DFT results

According to SevenNet-l3i5 (machine-learned potential), InBSb2 in #160 has a bulk modulus B of 46 GPa.
At the LDA level, the Mo-Pt compound MoPt in #11 (remark: doubtful) shows a mean Fermi speed of 4.027 10⁵ m/s.
According to HSE06, ScGe2 (scandium digermanide) in #63 (remark: without LO-TO splitting) has a top zone-centre optical mode of 280 cm^-1.
According to MACE-MPA-0 (machine-learned potential), SrCuBiS3 in Cmcm has a frequency of the lowest Γ-point optical mode (negative values denote imaginary frequencies) of 25.16 cm^-1.
At the PET-OMAD-S (machine-learned potential) level, ordered InSb0.25As0.75 in #221 shows a volume per atom of 23.9 Å³/atom.
At the PBEsol level, titanium silicide (Ti3Si2) in #127 shows an electronic DOS in a window of about ±0.2 eV centered on the Fermi energy of 0.847 states/eV per atom.
According to r2SCAN, ordered Ba0.5Sr0.5Te in #166 has a ρ of 4.882 g/cm3, an average nearest-neighbor distance of 3.415 Å, an a-axis length of 4.868 Å, a c-axis length of 23.87 Å and a shortest Sr nearest-neighbor distance of 3.386 Å.
At the r2SCAN level, Ga5PAsSb3 in #44 shows a volume per atom of 25.7 Å³/atom.